Q: What does r²SCAN ΔSCF on r²SCAN+rVV10 geometries give for a C atom (in a molecule with no bond to the surface; bonded to 3 H and N; one of 8 alike) of intact adsorbed Zr(NMe2)4 on α-cristobalite SiO$_2$(101) with 4.9 Q³ silanols/nm² (surface coverage 0.61 nm⁻²) (remark: not checked against measurements; at best metastable, as a reacted form is lower)?
A: The ΔE$_B$ C 1s relative to Zr(NMe2)4 in the gas phase, C with 3 H and N neighbours, averaged over 8 atoms is 0.39 eV, the initial-state part of the C 1s shift (relative to C bonded to 3 H and N in gaseous Zr(NMe2)4, a mean over 8 such atoms) is 1.05 eV and the screening contribution to the C 1s CLS vs. C bonded to 3 H and N in gas-phase tetrakis(dimethylamido)zirconium, mean of 8 such atoms is -0.66 eV.

Q: What does r²SCAN+rVV10 give for the reaction MoO2Cl2 → MoO2Cl* + Cl* (dissociative adsorption) on adsorbate-free Ir(111) (1.02 nm² surface cell) (remark: this method missed its lab check on barriers; a higher saddle may lie on the way; the saddle covers only a later part of the step; the saddle covers only part of the step)?
A: The ΔE‡_rev is 0.21 eV.

Q: What does r²SCAN on HSE06 geometries give for the $\mathrm{Mg_{Ti}}$–$\mathrm{Vac_{O}}$ center in antiferrodistortive O$_3$SrTi (charge +1, spin 1/2, on the O site with 4 Sr and 2 Ti at a mean 2.49 Å, about C1 symmetry, nucleus: Mg with 5 O at 1.94 to 2.01 Å, part of the defect, 4.21 Å from the atom with the most spin) (remark: this charge is never the stable one; some of the distortion may be the host's own; the isotropic part lacks core polarization)?
A: The ²⁵Mg isotropic hyperfine coupling constant is -0.01 MHz and the anisotropic ²⁵Mg hyperfine coupling constant b (A∥ = a + 2b) is -0.04 MHz.

Task: estimate the r²SCAN result for H interstitial close to the Si(001)/Al$_2$O$_3$ interface (7.9 Å into the Si from interface 2, the lower (001) face of Si against Al2O3, bonded to 2 Si at charge +1, bonded to 1 Si at charge -1, Fermi level at the VBM of Si, against H2 molecules) (remark: one site in one model; not checked against measurements).
Answer: defect formation energy in charge state 0 1.66 eV and defect formation energy in charge state -1 2.19 eV

Task: estimate the r²SCAN ΔSCF on r²SCAN+rVV10 geometries result for a surface Ni atom (bonded to 9 Ni, and to O of the adsorbate; level with the adsorbate-free surface's top heavy atom; one of 3 alike) beside reacted MoO2Cl2 (split into ClMoO2 (on Ni) and Cl (on Ni)) on clean (111) surface of nickel (surface coverage 1.20 nm⁻²) (remark: its lab check passed, but had no case like this; other products may be lower; about the mean of a spin-split line).
Answer: Ni 2p3/2 relative binding energy (substrate line set to zero) -0.16 eV, Ni 2p3/2 initial-state shift vs. the substrate line -0.24 eV and final-state contribution to the Ni 2p3/2 core-level shift relative to the substrate peak 0.08 eV

Q: What does r²SCAN give for Ga on Al's site next to Y on Al's site in α-Al2O3 (R-3c) (in its lowest form at each charge) (remark: not checked against measurements)?
A: The relaxation volume for q = -2, E$_F$ at the VBM is 30.0 Å³, the ΔV$_{rel}$ (q = -2, E$_F$ = E$_C$) is 14.1 Å³, the biaxial strain coefficient of the formation energy ((001) plane, tensile strain positive) in charge state -2, Fermi energy at the valence-band maximum is -1019 meV/% and the slope of defect formation energy vs. tensile strain, uniaxial stress along [100], charge -2, Fermi level at the valence band edge is -359 meV/%.

Task: estimate the r²SCAN result for an O atom (bonded to 1 In, 1 Ga and 1 Zn; 3.39 Å from the defect) at an O vacancy with one H 3.0 Å away (charge -1; as H on metal; the missing O was bonded to 2 Ga and 1 Zn; the metals nearest to the vacant site are Zn at 1.8 Å, In at 2.0 Å, In at 2.5 Å, Ga at 3.3 Å and Ga at 3.5 Å) in amorphous mixed oxide of indium, gallium and zinc in the atomic proportions 2:3:1 (remark: not checked against measurements; a learned potential made the glass; metals trap two of the electrons, and in HSE06 such forms are almost never as stable as charge +1; includes a lasting rearrangement of the glass; without the cell's charged background, about 0.2 eV higher per unit of positive charge; with the core hole its sign may differ).
Answer: O 1s binding energy shift in the initial-state approximation, relative to the O mean in the pristine film -0.32 eV and ΔE$_B$(O 1s, initial state) with respect to the same site in the defect-free cell 0.23 eV

Q: What does PBEsol give for hexagonal Si (P6$_3$/mmc) (hexagonal-diamond structure, in tension along [2-1-10], other stresses relaxed)?
A: The true axial stress σ$_t$ under 15% tensile strain is 16.3 GPa, the true axial stress σ$_t$ under 17.5% tensile strain is 17.4 GPa, the true axial stress σ$_t$ under 19.1% tensile strain is 17.8 GPa, the true axial stress σ$_t$ under 20% tensile strain is 17.7 GPa, the true axial stress σ$_t$ under 20.6% tensile strain is 17.5 GPa and the true axial stress σ$_t$ under 20.9% tensile strain is 17.2 GPa.